Simulation summary

Crystal	Symmetry	Case	Functional	Remark	Result
Nb$_2$Ti	I4/mmm, tetragonal	Hf$_\text{Ti}$ center, 1/9 substitution	r2SCAN+SOC	-	DOS within ~0.4 eV of E$_F$ 1.499 states/eV per atom
Ti5Te4	I4/m	(110) surface, 7.1 Å film	HSE	-	electron work function 3.92 eV
NaAg2AsO4	I-42m	(100) surface plane, 9.9 Å film	LDA	doubtful: it includes the strain energy of another functional's geometry	surface energy 0.73 J m-2
Al$_2$In$_3$Ti$_3$	P$\bar{6}$2m, hexagonal	-	HSE	doubtful: it includes the strain energy of another functional's geometry	ΔE$_f$ -0.24 eV/atom
Ga$_6$PAs$_5$	C2, monoclinic	-	GGA-PBEsol	-	frequency of the lowest Γ-point optical mode (negative values denote imaginary frequencies) 74.90 cm⁻¹
Fe4CoGa	Cm	-	PBEsol+DMFT	-	calculated E$_{gap}$ 0.00 eV
huntite Mg$_3$CaC$_4$O$_{12}$	-	P$_\text{O}$ center (site 2 of 3), 1/24 substitution	r²SCAN	-	energy of substitution 6.97 eV
YAuSi	P31m	Ag substituting for Au, 1 in 9	r²SCAN	-	energy of substitution 0.60 eV
Pt$_2$Ti$_2$SSe$_7$	P3m1, trigonal	Cl$_\text{Se}$ center (site 6 of 7), 1/21 substitution	rev-vdW-DF2	doubtful: it includes the strain energy of another functional's geometry	energy of substitution -0.94 eV
CaBa$_2$B$_2$S$_6$	C2/m, monoclinic	(100) surface, 9.9 Å thick film	GGA-PBEsol	-	VBM depth below vacuum 4.23 eV
InSnSb	R3m	(11-20) surface, 4.2 Å film	mBEEF	-	electron work function 4.68 eV
In$_6$P$_2$As$_3$Sb	P2/m, monoclinic	-	r²SCAN	-	ΔE$_f$ -0.10 eV/atom
In$_3$AgP$_2$Se$_2$	P$\bar{4}$m2, tetragonal	Cd$_\text{In}$ center (next to 4 P), 1/12 substitution	r²SCAN	-	energy of substitution 0.86 eV
In$_2$Si$_2$Te$_5$S	-	2D slab	HSE	doubtful	E$_{vac}$ − E$_{CBM}$ 4.33 eV
RuTa$_3$	Pm$\bar{3}$n, cubic	-	GGA-PBEsol	-	DOS within ~0.4 eV of E$_F$ 0.623 states/eV per atom
Cs4KH5	R-3m	(11-20) surface, 6.5 Å film	N12-SX	-	calculated E$_{gap}$ 2.45 eV
Ga$_2$BaSi$_2$	Cmcm, orthorhombic	(100) surface, 8.5 Å thick film	rev-vdW-DF2	doubtful: it includes the strain energy of another functional's geometry	surface energy 0.82 J m-2
CuScMg$_2$	I4/mmm, tetragonal	(100) surface, 11.1 Å thick film	HSE	doubtful	DOS within ~0.2 eV of E$_F$ 0.488 states/eV per atom
Ir$_3$Hf$_2$Y$_2$	R$\bar{3}$m, rhombohedral	(10$\bar{1}$1) surface, 7.8 Å thick film	r²SCAN	-	surface energy 1.93 J m-2
cubic Laves phase Co$_2$Ta	-	Ir$_\text{Co}$ center, 1/16 substitution	MS-PBEl	-	DOS within ~0.4 eV of E$_F$ 1.056 states/eV per atom; near-E$_F$ spin polarization 5.10 %; total magnetization of the cell 21.69 Bohr magnetons; maximum site-projected spin moment 1.372 Bohr magnetons
Zn$_2$RuTi$_3$	P4/mmm, tetragonal	(101) surface, 8.8 Å thick film	HISS	doubtful: it includes the strain energy of another functional's geometry	surface energy 2.41 J m-2
SnPbSSe	P2/m, monoclinic	neutral V$_\text{Pb}$ center (next to 4 S and 2 Se), 32-atom host supercell, chemical potentials taken from the elemental phases	HSE	doubtful: it includes the strain energy of another functional's geometry	E$_{form}$ 1.48 eV
Ba2Si	P31m	-	HSE	-	calculated energy separation between the highest filled and lowest empty states 0.054 eV
dipotassium hexafluoronickelate (K$_2$NiF$_6$)	Fm$\bar{3}$m, cubic	(110) surface, 11.4 Å thick film	r2SCAN+rVV10	-	surface energy 0.34 J m-2
Sn$_2$TaS$_4$Se$_2$	P$\bar{3}$m1, trigonal	neutral V$_\text{Ta}$ center, 36-atom host supercell, chemical potentials taken from the elemental phases	HSE06+D3(BJ)	doubtful: it includes the strain energy of another functional's geometry	E$_{form}$ 3.69 eV
SnZnKCs	Amm2, orthorhombic	Ba$_\text{K}$ center, 1/8 substitution	r²SCAN	-	lattice parameter a 6.577 Å; lattice constant b 11.59 Å; c lattice constant 8.504 Å; mean dopant-site bond length (CN = 15) 4.184 Å; change in average atomic volume -0.736 %
IrRu	P$\bar{3}$m1, trigonal	(10$\bar{1}$0) surface, 9.4 Å thick film	r²SCAN	-	surface energy 2.99 J m-2
OsCeSi$_3$	I4mm, tetragonal	(100) surface, 6.2 Å thick film	r²SCAN	-	mean nearest-neighbour distance 2.491 Å; film thickness (nucleus to nucleus) 4.281 Å; shortest interatomic distance 2.286 Å
Zn$_4$Mg$_4$S$_7$Se	Pm, monoclinic	neutral V$_\text{S}$ center (site 7 of 7), supercell of 32 atoms	HSE	-	avg. 1NN radial relaxation around the defect (+ outward, − inward) -0.192 Å; largest atomic shift in the host crystal 0.513 Å
SnAg$_3$Se$_3$	R$\bar{3}$, rhombohedral	neutral Se$_\text{Sn}$ center, supercell of 28 atoms	GGA-PBEsol	-	DOS within ~0.4 eV of E$_F$ 0.286 states/eV per atom
RuTi$_5$	P6$_3$/mmc, hexagonal	(10$\bar{1}$0) surface, 14.1 Å thick film	r²SCAN	-	electron work function 3.85 eV
Mo$_2$WV$_2$	R$\bar{3}$m, rhombohedral	(10$\bar{1}$1) surface, 10.8 Å thick film	HSE	doubtful: it includes the strain energy of another functional's geometry	surface energy 3.49 J m-2